Within r²SCAN on HSE06 geometries, a carbon-on-nitrogen substitution adjacent to the hydrogen interstitial in β-Si3N4 [P63/m, No. 176] (charge -1, spin 1/2, on the N site with 3 Si at a mean 1.74 Å, about Cs symmetry, nucleus: N with 3 Si at 1.71 to 1.74 Å, 1.74 Å from the atom with the most spin, mean of 2 alike, the lower in isotropic coupling's size of 2 such) (remark: this charge is never the stable one; in a test radical the isotropic part was over 25% off the all-electron value) is found to have an isotropic ¹⁴N hyperfine coupling a of 14.9 MHz and an axial ¹⁴N hyperfine coupling b (A∥ = a + 2b) of 1.19 MHz. A germanium-on-gallium substitution adjacent to a gallium vacancy in α-GaN (charge +1, spin 3/2, about C1 symmetry, nucleus: N with 3 Ga at 1.93 to 1.94 Å, with the most spin) was studied in r²SCAN on HSE06 geometries (remark: the ground state is unsure; in a test radical the isotropic part was over 25% off the all-electron value), where its isotropic ¹⁴N hyperfine coupling a equals 19.9 MHz and its axial ¹⁴N hyperfine coupling b (A∥ = a + 2b) equals 12.6 MHz. A phosphorus-on-aluminum substitution in wurtzite AlN [P63mc, No. 186] (charge -1, spin 1/2, about Cs symmetry, nucleus: N with 1 P at 1.77 Å and 3 Al at 1.88 to 1.95 Å, 1.77 Å from the atom with the most spin, mean of 2 alike) was studied in HSE06 hybrid DFT (remark: this charge is never the stable one), where its isotropic ¹⁴N hyperfine coupling a equals 1.71 MHz, its axial ¹⁴N hyperfine coupling b (A∥ = a + 2b) equals 2.49 MHz, its quadrupole coupling eQVzz/h of ¹⁴N equals 1.90 MHz, its field-gradient asymmetry η equals 0.08, its net spin on the atom (in its Voronoi cell) equals 0.052 electrons and its net s spin on the atom (in its PAW sphere) equals 0.001 electrons.